Computed values

compound; symmetry; case; method; remark; result
HgZn₂S₂Te; #156; -; HISS; -; computed bandgap energy 1.08 eV
Tl₃In₂Cl₂Br₃; #8; -; optB86b-vdW; -; computed Eg^dir 1.876 eV
SrCu₂GeSi; #107; on the lattice of SrAg2GeSi; DFT (PBEsol); -; computed bandgap energy 0.00 eV
HfTiAl2; P4/mmm; -; DFT (r2SCAN); -; "bulk resistivity × MFP, basal plane 8.844 10⁻¹⁶ Ω m²; c-axis resistivity–mean free path product 10.91 10⁻¹⁶ Ω m²"
RbAlSbH; #160; -; DFT (r2SCAN); -; computed bandgap energy 2.10 eV
Rb₃KSe₂; #115; -; DFT (r2SCAN); -; "ρ_calc 2.977 g/cm^3; mean nearest-neighbour distance 3.442 Å; a-axis lattice constant 5.635 Å; c 7.967 Å; mean distance between the selenium site and the 8 closest atoms 3.451 Å"
Sn₂SeS; #6; -; DFT-LDA; -; highest Γ-point phonon frequency of the simulation cell 246.3 cm^-1
Ca₂OS; #166; -; DFT (PBEsol); doubtful: two programs disagree under PBEsol; heat of formation -2.51 eV per atom